First-principles data

GaN (10-10) facet with one Ga–NH2 bond per top Ga and one N–H bond per top N, reaction NH2* + MeOH → OMe* + NH3 (surface group's replacement), A_cell = 0.99 nm² by HSE06-D3(BJ)//r²SCAN+rVV10 (remark: not checked against measurements) → energy of adsorption of the unreacted species (exothermic taken as negative) -0.65 eV, final-state energy with the by-product desorbed, referenced to the isolated reactants -0.41 eV, reaction energy from isolated reactants to adsorbed products (before desorption) -0.64 eV, ΔE for desorption of the volatile product 0.23 eV
O vacancy with added 2 H near the interface of La-doped HfO2/SiO2 on Si(001), at 0.2 Å from interface 2 into a-HfO2 (first SiO2/a-HfO2 interface) by HSE (remark: one site in one model; includes a wider rearrangement of the stack; a lower structure may be missing; not checked against measurements) → energy of passivation with H2 molecules as the source or sink of atoms (EF midway between the Si VBM and CBM, negative if exothermic) 0.35 eV
cubic yttrium(III) oxide, yttrium vacancy (V(Y)), at the Y site with 6 O neighbors (average distance 2.28 Å), spin moment 1 μB in the 0 charge state and 0 μB in the -1 charge state by HISS (remark: one charge is never the lowest (negative U); such values missed their lab check) → ΔE_rel at q = 0, initial geometry q = -1 1.68 eV, Huang-Rhys parameter for charge state 0, from the relaxed geometry of charge state -1 40, effective phonon energy ħΩ in charge state 0, along the 0/-1 configuration coordinate 39 meV, ΔE_rel at q = -1, initial geometry q = 0 1.71 eV, Huang-Rhys parameter for charge state -1, from the relaxed geometry of charge state 0 42, effective phonon energy ħΩ in charge state -1, along the 0/-1 configuration coordinate 37 meV
gas-phase ion-pair formation e⁻ + Fe(acac)3 → Fe(acac)2⁺ + acac⁻ + e⁻, acac: acetylacetonato by ωB97M-V//ωB97X-D3(BJ) (remark: not checked against measurements) → thermodynamic energy threshold E_thr at 0 K 6.22 eV
wurtzite aluminium nitride (space group P63mc), platinum interstitial (Pt(i)), charge q = 0, n_def = 1×10²⁰ cm⁻³ by HSE06 (partly with r²SCAN force constants) + T-matrix and Boltzmann transport (remark: the same calculation in r2SCAN missed its lab check) → in-plane (⊥ c) lattice thermal conductivity at room temperature 74.4 W m⁻¹ K⁻¹, lattice thermal conductivity along the c axis at room temperature 82.1 W m⁻¹ K⁻¹
amorphous In-Ga oxide (In:Ga = 1:5), Ga atom (bonded to 4 O; 2.67 Å from the defect) at an O vacancy holding one H (charge -1; as H on metal; the missing O was bonded to 1 In and 2 Ga; nearest metals Ga at 1.6 Å, Ga at 2.0 Å, In at 2.2 Å, Ga at 3.3 Å and Ga at 3.3 Å) by HSE06 on r²SCAN geometries (remark: such values missed their lab check; a learned potential made the glass; metals trap two of the electrons, and in HSE06 such forms are almost never as stable as charge +1) → ⁷¹Ga quadrupolar coupling constant C_Q -13.8 MHz
interstitial Ta atom in amorphous hydrogenated silicon carbonitride, a-SiCN:H, containing 39 at.% H, charge state q = +1, electron chemical potential at midgap, average over the cells' most stable sites by r²SCAN (remark: not checked against measurements; the glass is a bond-switching model) → solution energy referenced to bulk Ta 2.16 eV, solution energy relative to an isolated Ta atom -5.76 eV
corundum (aluminium oxide), calcium–hydrogen defect pair (Ca(Al)–H(i)), most stable geometry for each charge state by HSE (remark: the supercell may bias an open shell's anisotropy; not checked against measurements) → change in formation energy per unit tensile biaxial strain in the (001) plane for charge state +2 with the Fermi level at the valence band maximum -221 meV/%, strain sensitivity of the defect formation energy under [100] uniaxial tensile stress, signed minimum over orientations (q = +2, Fermi level at VBM) -115 meV/%, maximum strain derivative of the defect formation energy over orientations, uniaxial tension along [100], charge state +2, Fermi level at the VBM -17 meV/%
hafnium zirconate (space group P21), platinum replacing hafnium (Pt(Hf)), ordered alloy by r²SCAN (remark: the spin is unsure) → no. of unpaired electrons for defect charge +2 2, no. of unpaired electrons for defect charge +1 1, no. of unpaired electrons for defect charge 0 0.0, no. of unpaired electrons for defect charge -1 1, no. of unpaired electrons for defect charge -2 0.0, no. of unpaired electrons for defect charge -4 0.0
gaseous YHEt2, name: diethylhydridoyttrium by G0W0@ωB97X-D3(BJ)//ωB97X-D3(BJ) (remark: not checked against measurements) → electron binding energy of occupied level 1, numbered downward from the highest with degenerate levels taken together 8.2 eV, electron binding energy of occupied level 2, numbered downward from the highest with degenerate levels taken together 8.3 eV, electron binding energy of occupied level 3, numbered downward from the highest with degenerate levels taken together 9.1 eV, electron binding energy of occupied level 4, numbered downward from the highest with degenerate levels taken together 12.5 eV, electron binding energy of occupied level 5, numbered downward from the highest with degenerate levels taken together 13.1 eV, electron binding energy of occupied level 6, numbered downward from the highest with degenerate levels taken together 14.8 eV
amorphous multicomponent oxide with In, Ga and Zn cations in a mole ratio of 10:1:1, O atom (bonded to 3 In and 1 Ga; 3.77 Å from the defect) at interstitial H (charge +1; as a hydroxyl; nearest metals Zn at 2.5 Å, In at 2.7 Å, In at 2.8 Å, In at 2.8 Å and In at 3.4 Å) by HSE06 on r²SCAN geometries (remark: such values missed their lab check; a learned potential made the glass) → ¹⁷O quadrupolar coupling constant C_Q 3.38 MHz
Sb substituting for Si at the coincidence interface of tetragonal MoSi2(110) with O-terminated α-quartz SiO2(0001), one solute atom per 1.59 nm², matched at 9:7 surface cells, rotated by 19°, SiO2 strained by 4.4% and 4% by RPBE (remark: the same calculation in r2SCAN missed its lab check; an idealized interface, with no sites tried inside the SiO2; the partner has distorted; the conductor would break within itself first; the fracture surfaces are metastable; the bare oxygen-rich face may have a lower form) → ΔW_sep per solute atom (Rice-Wang), solute on the MoSi2 fracture surface, negative for embrittlement -1.64 eV